Crystal, Space group, Functional, Theoretical lowest direct bandgap [eV]
ScAlAs2, No. 160, GGA-PBE, 1.705